crystal & space group & system & functional & remark & result \\
\hline
RuAl (ruthenium aluminide) & Pm$\bar{3}$m & random distribution of Sn on the Al sublattice, concentration 24% on the aluminum sublattice, 11.8 per 100 sites overall, frozen ions, orientationally averaged & r2SCAN + Kubo-Greenwood on PBEsol geometries & - & electrical resistivity in the T → 0 limit 2.9 μΩ·cm; ρ$_{res}$/c (c = defect concentration) 0.25 μΩ cm per % of sites \\
otherwise clean 2×1 surface of fully strained Si$_{0.5}$Ge$_{0.5}$(001) on Si, in-plane strain −2.0% & - & reaction AsH* → As* + H* (decomposition of an adsorbed fragment; the group's H moves to a surface Si atom that is two bonds from its site) bridging the two atoms of one dimer (Si and Si), slab model with a 2.36 nm² lateral cell & r2SCAN+rVV10 & one random arrangement of the alloy & d(H–Si) at the TS (bond formed) 1.68 Å; d(As–H) at the TS (bond cleaved) 2.08 Å; lower bound on the TS imaginary frequency 637 cm-1 \\
β-Si$_{3}$N$_{4}$(0001) surface terminated with 6.0 NH$_{2}$ and 6.0 NH per nm² & - & band of the symmetric N-H stretch of weakly hydrogen-bonded NH2 bonded to Si (one mode per cell) at the reacting site after the step N-H* + RuCp2 → N-Ru(C5H5)* + CpH, computational cell 1.5 nm² in area & rev-vdW-DF2 & not checked against measurements; the product may have lower forms & I$_{IR}$ per cell (E ⊥ surface) 41 km/mol \\
gas-phase reaction MoCl5 + cyclo[OSiH2OSiH2OSiH2OSiH2] → Mo(OSiH2OSiH2OSiH2OSiH2Cl)Cl4 & - & second reactant: a molecular model of a siloxane ring of four Si; surface modeled: silica & PW6B95-D3(BJ)//ωB97X-D3(BJ) & not checked against measurements; the new group bends back onto the metal, which a surface may not allow & enthalpy change from reactants to products at 298 K -55.7 kJ/mol \\
Hf$_{0.5}$Zr$_{0.5}$O$_{2}$ (polar orthorhombic, No. 29) doped with Ca and Ta on 3.12% and 6.25% of the cation sites respectively & - & zero stress, one Zr$_{15}$Hf$_{14}$Ta$_{2}$CaO$_{64}$ SQS supercell, coherent switching, oxygen moving across the cation planes, Pbcm pathway & PBEsol & the same calculation in r2SCAN+rVV10 missed its lab check; real films switch at far lower fields & intrinsic coercive field from the maximum slope of the switching path, forward 16.8 MV/cm; intrinsic E$_{c}$ from the steepest slope of the path (backward) 17.2 MV/cm \\
h-boron nitride & P6$_{3}$/mmc & complex formed by substitutional O on the N site and substitutional Si on the B site, at the measured lattice, charge +1, spin 1/2, about Cs symmetry, nucleus: B with 3 N at 1.44 to 1.46 Å, 3.13 Å from the atom with the most spin & HSE06 & in a test radical the isotropic part was over 25% off the all-electron value & a$_{iso}$(¹¹B) -0.89 MHz; A$_{dip}$(¹¹B) (A∥ = A$_{iso}$ + 2A_dip) 1.05 MHz \\
a 6-atom Cu cluster on bare InP(110) & - & unreacted with the surface & PBEsol & the same calculation in r2SCAN+rVV10 missed its lab check; may include a change of the surface itself; an atom lies within the surface; the two forms lie at unlike depths, so it's no preference of shape; rests on an intact structure that is metastable against reacting with the surface; the flat form isn't level & E(heaped or upright) − E(flat-lying) 0.47 eV \\
a-InGaZnO (In:Ga:Zn = 10:1:1) & - & In atom (bonded to 5 O; 3.43 Å from the defect) at an O vacancy holding two H (charge +2; as one H on metal and a hydroxyl; the missing O was bonded to 2 In and 1 Ga; nearest metals Ga at 1.8 Å, In at 2.0 Å, In at 2.3 Å, In at 3.2 Å and In at 3.5 Å) & r²SCAN & such values missed their lab check, which had only other elements; a learned potential made the glass & ¹¹⁵In quadrupolar coupling constant C_Q -141 MHz; electric-field-gradient (EFG) asymmetry η 0.66 \\
amorphous As$_{2}$Se$_{3}$ network & - & reaction As-As + HF → As-F + H-As of one molecule with one As-As bond, at one 2.57 Å bond picked for a low product, with the attacked As bonded to 2 Se and 1 As, and the leaving As to 2 Se and 1 As at angles of 97° and 98° to the bond & rev-vdW-DF2 on r2SCAN+rVV10 geometries & not checked against measurements; a learned potential made the glass & encounter complex energy relative to the infinitely separated molecule and glass -0.25 eV \\
clean GaAs(001)(2×4)-β2 & - & reaction Sb2(g) → Sb2* (adsorption of a growth species), slab model with a 2.55 nm² lateral cell & HSE06-D3(BJ)//r2SCAN+rVV10 & not checked against measurements & energy of adsorption (negative when energetically favourable) -2.42 eV \\
wurtzite gallium nitride & P6$_{3}$mc & substitutional Ir on the Ga site, charge state +1, total spin 1/2, point group approx. Cs & PBEsol on HSE06 geometries & - & total spin-up minus spin-down population of the Ga atoms 0.08 electrons; total spin-up minus spin-down population of the Ir atoms 0.51 electrons; total spin-up minus spin-down population of the N atoms 0.41 electrons \\
w-aluminum nitride & - & complex formed by substitutional Zr on the Al site and a missing N atom, charge -1, spin 1/2, about Cs symmetry, nucleus: Zr with 4 N at 2.12 to 2.86 Å, part of the defect and with the most spin & HSE06 & hardly checked against measurements for such a metal; much of the isotropic part may be the PAW potential's error; the isotropic part is numerically unsure by about 3 MHz; the orbital term is left out, and may be large; the isotropic part lacks core polarization & ⁹¹Zr Fermi contact term A$_{iso}$ -12.1 MHz \\
orthorhombic (Pca2_1) ZrO$_{2}$(001) ferroelectric capacitor with Mo(110) electrodes at zero bias & - & 8 cation planes thick, bcc Mo strained to fit the film, abrupt single-domain model, polarization counted from cubic fluorite, with 1/2 N added for each outermost cation at its top interface & PBEsol on r2SCAN+rVV10 geometries & not checked against measurements & ferroelectric modulation of the two-interface mean electron barrier (P↑ minus P↓) -0.33 eV; energy difference between polarization states (up minus down) 0.06 J/m^2 \\
adsorbate-free Ru(0001) surface & - & ordered monolayer of the sulfonic acid C6H6O3S (R-SO3H → RSO3* + ½ H2, R = phenyl) & rev-vdW-DF2 & not checked against measurements; a small difference, which magnifies errors & differential reaction energy per molecule from 3.17 to 3.97 molecules/nm² (negative = favorable) -2.7 eV; differential reaction energy per molecule from 3.97 to 4.54 molecules/nm² (negative = favorable) -2.3 eV \\
amorphous In-Ga-Zn oxide (In:Ga:Zn = 3:1:1) & - & O atom (neighbours Ga at 1.84 Å (which has 4 O), In at 2.17 Å (6 O), In at 2.19 Å (6 O)), defect-free, quenched sample 8 & r²SCAN & not checked against measurements; a learned potential made the glass & O 1s binding energy shift without final-state effects, relative to the O average in the defect-free film 0.14 eV \\
HfSiO$_{4}$ (hafnium silicate) & I4$_{1}$/amd & substitutional Co on the Hf site, charge -3, spin 1, about C2v symmetry, nucleus: Co with 6 O at 2.15 to 2.28 Å, part of the defect and with the most spin & r2SCAN on HSE06 geometries & - & net spin within the atom's Voronoi cell 1.986 electrons \\